First-principles data

amorphous MoO3 slab with a surface OH density of 4.1 per nm², modeling the native oxide on molybdenum, H2O adsorbed on a full inhibitor layer of butanethiol (bound by BuSH + OH* → C4H9S* + H2O; 4.1 per nm²), 1.46 nm² cell by rev-vdW-DF2//r2SCAN+rVV10 (remark: r2SCAN+rVV10 missed its lab check on layers' densities and losses; one patch of a glass that a learned potential made) -> adsorption energy for molecular (undissociated) adsorption, negative if favourable -0.43 eV
clean (110) facet of W, reaction [C4H9S]* + HfCp2Me2 → Me* + [C4H9S]Hf(C5H5)2Me (HfCp2Me2 = bis(cyclopentadienyl)dimethylhafnium) at a full inhibitor layer of butanethiol (bound by BuSH → C4H9S* + ½ H2; 6.1 per nm²), 1.48 nm² cell, gas at 10 Pa by transition-state theory on rev-vdW-DF2//r2SCAN+rVV10 (remark: not checked against measurements; from a constrained structure, not a true saddle; with estimated vibrations) -> Arrhenius activation energy Ea with the adsorbed state as initial state, T = 250 °C 8.55 eV, log10 of the rate constant from the adsorbed state in s⁻¹ at 250 °C -72.4, log10 of the reactive sticking probability at 250 °C -87.5
bare Cu(111), reaction HfCp(NMe2)3 → Hf(C5H5)(NMe2)2* + NMe2* (HfCp(NMe2)3 = (cyclopentadienyl)tris(dimethylamido)hafnium) at a full inhibitor layer of thiophene (bound by thiophene → C4H3S* + ½ H2; 4.7 per nm²), 1.48 nm² cell, gas at 10 Pa by transition-state theory on optB88-vdW//r2SCAN+rVV10 (remark: not checked against measurements; from a constrained structure, not a true saddle; the final products' energy is unknown; the inhibitors move aside, over an unknown barrier; with estimated vibrations) -> log10(net TOF / s⁻¹) at 150 °C, without competing reactions -39.1, log10(net TOF / s⁻¹) at 250 °C, without competing reactions -32.7, log10(net TOF / s⁻¹) at 350 °C, without competing reactions -28.3
bare TiN(100), reaction CHO2* + H2 → HCOOH + H* at a full inhibitor layer of HCOOH (bound by HCOOH → CHO2* + ½ H2; 5.6 per nm²), 1.78 nm² cell by RPBE//r2SCAN+rVV10 (remark: r2SCAN+rVV10 missed its lab check on layers' densities and losses) -> energy of the adsorbed products relative to the separated reactants 1.73 eV, ΔE, separated reactants → separated products 1.97 eV, by-product desorption energy 0.24 eV
amorphous HfO2 film surface with an areal OH density of 6.7/nm², reaction Mo(PhEt)2 → Mo(PhEt)* + PhEt (Mo(PhEt)2 = bis(ethylbenzene)molybdenum), 1.19 nm² cell, gas at 10 Pa by transition-state theory on optB88-vdW//r2SCAN+rVV10 (remark: r2SCAN+rVV10 missed its lab check on sticking probabilities; a lower path may exist; an approximate top, which may be no true saddle; crowded by its periodic images; its electronic state is in doubt; one patch of a glass that a learned potential made; the saddle covers only part of the step; with estimated vibrations) -> log10(net TOF / s⁻¹) at 150 °C, without competing reactions -11.9, log10(net TOF / s⁻¹) at 250 °C, without competing reactions -7.8, log10(net TOF / s⁻¹) at 350 °C, without competing reactions -6.7, log10(net TOF / s⁻¹) at 450 °C, without competing reactions -6.0
clean (0001) facet of Ru, reaction [C4H9S]* + AlH3(NMe3) → H* + [C4H9S]AlH2(NMe3) (AlH3(NMe3) = trihydrido(trimethylamine)aluminium) at a full inhibitor layer of butanethiol (bound by BuSH → C4H9S* + ½ H2; 5.7 per nm²), 1.57 nm² cell by rev-vdW-DF2//r2SCAN+rVV10 (remark: not checked against measurements; other bonds change too) -> energy of the adsorbed products relative to the separated reactants 1.11 eV, ΔE, separated reactants → separated products 0.84 eV
clean c-TaN(100), distorted, Mo(C6H6)2 adsorbed, 1.54 nm² cell, gas at 10 Pa by transition-state theory on r2SCAN+rVV10 (remark: not checked against measurements; a lower, reacted state exists; a structure isn't fully relaxed; the ideal slab's distortion is peculiar to this cell) -> log10(θ) at adsorption-desorption equilibrium for the intact molecule, 250 °C, reactions ignored -1.6
amorphous SiO2 film surface with an areal OH density of 4.1/nm², reaction O-[C3H9Si]* + GaMe3 → O-GaMe2* + [C3H9Si]Me (GaMe3 = trimethylgallium) at a full inhibitor layer of (dimethylamino)trimethylsilane (bound by SiMe3(NMe2) + H* → SiC3H9* + C2H7N; 2.8 per nm²), less one molecule per cell,, 1.45 nm² cell by optB88-vdW//r2SCAN+rVV10 (remark: not checked against measurements; one patch of a glass that a learned potential made; the slab has a lower form) -> ΔETS (vs. separated reactants) 1.52 eV, activation barrier from the adsorbed state 2.22 eV
Si(100)-(2×1):OH,H (one pair per dimer, OH confined to one side of the dimer row), reaction O-H* + HfCp(NMe2)3 → O-Hf(C5H5)(NMe2)2* + HNMe2 (HfCp(NMe2)3 = (cyclopentadienyl)tris(dimethylamido)hafnium), 1.18 nm² cell by ωB97M-V//r2SCAN+rVV10 (remark: not checked against measurements) -> energy of the adsorbed products relative to the separated reactants -2.00 eV, ΔE, separated reactants → separated products -1.38 eV, ΔE, separated reactants → separated products, annealed surface -1.64 eV, by-product desorption energy 0.62 eV
amorphous WO3 with 4.1 OH per nm² (a model of tungsten's native oxide), carrying the product of Mo(C6H6)2 → Mo(C6H6)* + C6H6, reaction Mo(C6H6)* + H2 → Mo(H2)* + C6H6, 1.46 nm² cell by rev-vdW-DF2//r2SCAN+rVV10 (remark: not checked against measurements; a lower path may exist; one patch of a glass that a learned potential made; the precursor's own reaction is doubtful; the products lie above the transition state; the reference surface relaxed to a lower form) -> ΔETS (vs. separated reactants) 0.51 eV